HSE06+SOC run on Si/Ge interface, strained to Si0.59375Ge0.40625 (110) finished: barrier height for electrons going from Si to Ge = 0.374 eV, barrier height for holes going from Si to Ge = -0.870 eV, theoretical Eg(Si) = 1.00 eV, theoretical Eg(Ge) = 0.508 eV [measured: the interface of Ge with Si: valence band offset = 0.17 eV (in size, strained Si on Ge(001), calculated deformation potentials used, core-level photoemission); the interface of Si with Ge: conduction band offset = 0.15 eV (Si's edge is the higher, 298 K, n-n heterojunction, Ge grown on cleaved Si, current-voltage)]
a dielectric-dependent hybrid+SOC run on β-Ga2O3/β-Al0.75Ga1.25O3 on β-AlGaO3(010) finished: barrier height for electrons going from β-Ga2O3 to β-Al0.75Ga1.25O3 = 0.820 eV, theoretical Eg(β-Ga2O3) = 5.23 eV, theoretical Eg(β-Al0.75Ga1.25O3) = 6.04 eV